Calculated properties

When Al2GaZnIr2Ti3 [Amm2] is calculated with PBEsol, the min. optical phonon freq. at Γ (imag. as negative) is 66.39 cm⁻¹, the electron-phonon coupling parameter is 0.643 and the mean free path le of conduction electrons at room temperature is 2.317 nm.

When ZnBeTe2 [P-4m2] (uniaxial strain ∥ [001]: +1.5%) is calculated with PBEsol, the min. optical phonon freq. at Γ (imag. as negative) is 71.84 cm⁻¹, the relative permittivity εr (electronic contribution, averaged over directions) is 8.325 and the direction-averaged n(0) is 2.885.

We ran HSE06 on GaNb [Cmcm] and found that its min. optical phonon freq. at Γ (imag. as negative) is 90.26 cm⁻¹.

When Cs2GeP2 [Ibam] (under biaxial strain of -3.6% in the (100) plane) is calculated with PET-MAD-S 1.6 (machine-learned potential), the min. optical phonon freq. at Γ (imag. as negative) is 46.41 cm⁻¹.

We ran PET-OMat-S (machine-learned potential) on Cu2HfZr3 [P4/mmm] and found that its min. optical phonon freq. at Γ (imag. as negative) is 68.59 cm⁻¹.

When GaZnHf4 [I422] is calculated with PET-MAD-S 1.6 (machine-learned potential), the min. optical phonon freq. at Γ (imag. as negative) is 83.89 cm⁻¹.

When NiBaAs [P-6m2] is calculated with PET-OMat-S (machine-learned potential), the min. optical phonon freq. at Γ (imag. as negative) is 90.15 cm⁻¹.

We ran PBEsol on Zn2Mg3O5 [C2/m] ((010) plane strained biaxially by +1.5%, remaining dimensions unchanged) and found that its min. optical phonon freq. at Γ (imag. as negative) is 126.5 cm⁻¹.

When TiTaWAg [P4mm] is calculated with MACE-MPA-0 (machine-learned potential), the min. optical phonon freq. at Γ (imag. as negative) is 101.5 cm⁻¹.

We ran PBEsol on Ga4P2AsSb [P3m1] (uniaxial strain ∥ [1-100]: +2%) and found that its min. optical phonon freq. at Γ (imag. as negative) is 40.54 cm⁻¹.

We ran BEEF-vdW on LiZrRhPb [F-43m] and found that its min. optical phonon freq. at Γ (imag. as negative) is 140.5 cm⁻¹.

When Al2B4N3P3 [C222] (uniaxial strain ∥ [100]: -1.5%) is calculated with r²SCAN, the min. optical phonon freq. at Γ (imag. as negative) is 192.6 cm⁻¹, the Tr(κL)/3 at room temperature is 33.49 W m⁻¹ K⁻¹ and the Tr(κL)/3 at room temperature with zero isotopic mass variance is 33.82 W m⁻¹ K⁻¹.

When ZnSc2GeO6 [R3] is calculated with SevenNet-l3i5 (machine-learned potential), the min. optical phonon freq. at Γ (imag. as negative) is 63.36 cm⁻¹.

We ran HSE06 on beryllium oxide [P42/mnm] (+2% strain along [110], no Poisson relaxation) and found that its min. optical phonon freq. at Γ (imag. as negative) is 198.4 cm⁻¹.

When Cs5H3F2 [C2/m] is calculated with PBEsol, the min. optical phonon freq. at Γ (imag. as negative) is 35.72 cm⁻¹.

When MgTi2Cu3 [P4/mmm] (on the lattice of MgTi2Pd3) is calculated with EAM (force field) (remark: doubtful: it relaxed to a cell whose proportions differ from the given one's by over 8%), the min. optical phonon freq. at Γ (imag. as negative) is 62.59 cm⁻¹.

When SrMg3SnN4 [Cm] (+0.75% biaxial strain in the (001) plane) is calculated with PBEsol, the min. optical phonon freq. at Γ (imag. as negative) is 56.32 cm⁻¹.

We ran HSE06 on Mg2STe [R3m] and found that its min. optical phonon freq. at Γ (imag. as negative) is 31.37 cm⁻¹.

We ran AM05 on BaCuSb [P-6m2] and found that its min. optical phonon freq. at Γ (imag. as negative) is 92.60 cm⁻¹.

We ran MACE-MPA-0 (machine-learned potential) on Ag2Ba [P6/mmm] and found that its min. optical phonon freq. at Γ (imag. as negative) is 66.64 cm⁻¹.

When ZnPb6Se7 [I4/mmm] is calculated with PBEsol, the min. optical phonon freq. at Γ (imag. as negative) is -115.5 cm⁻¹.

We ran PET-OMat-S (machine-learned potential) on Ir3NiSi2 [P-4m2] and found that its min. optical phonon freq. at Γ (imag. as negative) is 97.15 cm⁻¹.

When ZnNi2Y [R-3m] is calculated with SevenNet-l3i5 (machine-learned potential), the min. optical phonon freq. at Γ (imag. as negative) is 73.71 cm⁻¹.

We ran PET-OMat-S (machine-learned potential) on Sc2SeS [R-3m] and found that its min. optical phonon freq. at Γ (imag. as negative) is 156.2 cm⁻¹.

We ran GFN1-xTB (tight binding) on InGaPAs [P3m1] (+1.6% biaxial strain in the (10-10) plane) and found that its min. optical phonon freq. at Γ (imag. as negative) is 28.14 cm⁻¹.

When Ta2V2WFe [P4mm] is calculated with PET-OMat-S (machine-learned potential), the min. optical phonon freq. at Γ (imag. as negative) is 65.49 cm⁻¹.

We ran WC on K2BaS2 [I4/mmm] and found that its min. optical phonon freq. at Γ (imag. as negative) is -39.60 cm⁻¹.

We ran AM05 on vanadium digermanide [I4/mmm] (+5.4% [001]/[110] shear strain) and found that its min. optical phonon freq. at Γ (imag. as negative) is 175.7 cm⁻¹.

We ran BEEF-vdW on Mg2Ti [P6/mmm] and found that its min. optical phonon freq. at Γ (imag. as negative) is -44.80 cm⁻¹.

We ran r²SCAN on Au2CaSi2 [I4/mmm] (remark: doubtful) and found that its min. optical phonon freq. at Γ (imag. as negative) is 45.58 cm⁻¹.

We ran HSE06+D3(BJ) on GaAuSSe [P63mc] and found that its min. optical phonon freq. at Γ (imag. as negative) is 13.36 cm⁻¹.

When PtNbTa2 [P4/mmm] is calculated with PBEsol, the min. optical phonon freq. at Γ (imag. as negative) is 68.29 cm⁻¹.